Simulation summary

HfO2:Be (Pca2₁, 9.38% cation-site substitution, 4.69% of O sites vacant for charge balance), stress-free, one quasi-random Hf29Be3O61 cell, lowest unconstrained path found for polarization reversal in 32 formula units
functional: DFT-r2SCAN
remark: not checked against measurements; the polar phase is strongly distorted; a more distorted form of the stress-free polar phase is lower
switching barrier: 40.3 meV per formula unit

methyl-terminated amorphous SiO2 with residual OH (2.8 Si-CH3 and 1.4 OH per nm²), a model of SiOCH, 1,3-dimethylimidazol-2-ylidene adsorbed, 1.45 nm² cell
functional: HSE06-D3(BJ)//r2SCAN+rVV10
remark: not checked against measurements; one patch of a glass that a learned potential made; the slab may have a lower form
molecular adsorption energy (negative if bound): -1.31 eV

bixbyite indium sesquioxide, Ni_In defect, on the 8a site with 6 O neighbours at a mean 2.18 Å
functional: DFT-r2SCAN
Bader charge of the Ni atom (defect charge +1): 1.56 e
Bader charge of the Ni atom (defect charge 0): 1.47 e
Bader charge of the Ni atom (defect charge -1): 1.31 e

amorphous InGaZnO4 film surface with an areal OH density of 6.9/nm², reaction O-H* + HfCl4 → O-HfCl3* + HCl at a full inhibitor layer of aniline (bound by aniline + OH* → C6H6N* + H2O; 4.3 per nm²), 1.16 nm² cell
functional: rev-vdW-DF2//r2SCAN+rVV10
remark: not checked against measurements; from a constrained structure, not a true saddle; one patch of a glass that a learned potential made; the slab has a lower form; the top may be a constrained point on the way into the layer
transition-state energy (relative to the separated reactants): 1.15 eV
activation barrier (from the adsorbed state): 1.59 eV
shift of the transition-state energy by the inhibitor (inhibited less uninhibited surface, each at its best site): 2.59 eV

adsorbate-free rutile-type TiO2(110), etch step *OH + *OH → *O + H2O(g) (H2O forming from OH and a neighbouring OH; once the site has reacted with 2 HBr), 1.15 nm² cell
functional: HSE06-D3(BJ)//r2SCAN+rVV10
remark: not checked against measurements; sensitive to the slab's thickness; the initial surface may have a lower form
activation barrier: 1.57 eV
reverse barrier (from the adsorbed products): 0.99 eV

aqueous cleavage of the In-O bond of In(OH)2(H2O)-OSn(OH)3 (a cluster model of an oxide of In, Ga, Zn or Sn, such as IGZO or ITO) by HF, 3 further explicit waters, etchant at 1 mol/L, a path on which the metal first binds the new group
functional: PBE0-D3(BJ)/SMD//B3LYP-D4
remark: this method missed its lab check; includes the metal's uptake of water; the metal may hold too few waters; forms with a further bridge, which can be much lower, were left out
Gibbs energy of the reactant complex relative to the separated reactants (25 °C): -75.6 kJ/mol
Gibbs energy of the first transition state relative to the separated reactants (In-F forms, 25 °C): -48.0 kJ/mol
Gibbs energy of the intermediate relative to the separated reactants (with the bond whole and a new group other than water on the metal, 25 °C): -92.8 kJ/mol
Gibbs energy of the second transition state relative to the separated reactants (In-O breaks, 25 °C): -49.7 kJ/mol
Gibbs energy of the product complex relative to the separated reactants (25 °C): -65.9 kJ/mol

β-Si3N4 (space group P63/m), C on Si's site next to O on N's site, charge +1, on the N site with 3 Si at 1.73 Å, atom: N with 1 C at 1.40 Å and 2 Si at 1.81 to 1.84 Å, 1.4 Å from the defect
functional: PBEsol ΔSCF on r2SCAN geometries
remark: such values missed their lab check
core-level N 1s binding-energy shift (relative to the same site in the perfect crystal): 1.70 eV
core-level N 1s binding-energy shift (relative to the mean over N's sites in the perfect crystal): 1.79 eV

SeO2⁻ + O dissociation channel of electron attachment to an isolated SeO3 molecule
functional: ωB97M-V//ωB97X-D3(BJ)
remark: not checked against measurements
thermochemical threshold energy at 0 K: -0.01 eV

the gas-phase oxidative addition CuI + SiH2Cl2 → Cu(SiH2Cl)ClI
functional: CCSD(T)//ωB97X-D3(BJ)
remark: the same calculation in ωB97M-V missed its lab check on transition metals' reaction enthalpies; a species has a lower, rearranged form; a species is a high-lying triplet, not what would really form
reaction enthalpy at 298 K: 199.8 kJ/mol

one Bi adatom on free-standing monolayer 1H-MoS2 carrying a columnar O double substitution of S
functional: RPBE on r2SCAN+rVV10 geometries
remark: the same calculation in r2SCAN+rVV10 missed its lab check
binding energy (at its deepest site, against the free atom, positive if bound): -0.08 eV
energy relative to the free atom (at the transition state for passing through): 7.72 eV
energy relative to an adatom on the pristine sheet (at its deepest site): 0.03 eV
energy relative to an adatom on the pristine sheet (at the transition state for passing through): 7.66 eV

gas-phase ligand-exchange reaction Ga(CH3)3 + Al(C2H5)3 → Ga(C2H5)(CH3)2 + Al(C2H5)2(CH3)
functional: PBE0-D3(BJ)//ωB97X-D3(BJ)
remark: not checked against measurements
reaction enthalpy at 298 K: -3.3 kJ/mol

Ni (space group Fm-3m), solute Cd on the (100) surface, unreconstructed, with the step along [011], on the vicinal (9 -1 1) surface with terraces 11.0 Å wide, one Cd per 7.3 Å of step, with Cd in place of a step-edge Ni atom
functional: DFT-PBEsol
magnetic moment of Cd: 0.0 μB

O vacancy near the interface of SiO2 on Si0.5Ge0.5(001) strained to Si, 4.5 Å into the amorphous SiO2 from interface 2, at a site bonded to 2 Si
functional: HISS
remark: one site in one model; shallow levels aren't counted
stable charge across the gap of Si0.5Ge0.5: 0.00 e

gas-phase reaction SiMe3(OEt) + NH3 → SiMe2(NH2)(OEt) + CH4
functional: ωB97M-V//PBE0-D3(BJ)
reaction enthalpy at 298 K: -66.9 kJ/mol
Gibbs energy of reaction at 298 K and 1 bar: -66 kJ/mol
Gibbs energy of reaction at 500 K and 1 bar: -66 kJ/mol
Gibbs energy of reaction at 700 K and 1 bar: -65 kJ/mol

hexafluoroacetylacetone (enol) adsorbed on bare NiAl(110), coverage 1.08 per nm², intact
functional: r2SCAN+rVV10
shortest bond from adsorbate C to surface Ni: 2.00 Å
shortest bond from adsorbate O to surface Al: 1.85 Å
largest change in C-O bond length on adsorption: 0.175 Å
largest change in C-C bond length on adsorption: 0.121 Å
largest change in C-F bond length on adsorption: 0.018 Å

otherwise bare Si(001)-2×1 with one P atom in the nearest like top site that isn't bonded to the site, reaction H* + H* → H2(g) (recombinative desorption) at neighbouring atoms of two dimers in one row (Si-H and Si-H), 2.36 nm² cell
functional: r2SCAN+rVV10
remark: a bare dimer is flat rather than buckled in some state
zero-point correction to the activation barrier: -0.10 eV
zero-point correction to the reaction energy (to the separated products): -0.16 eV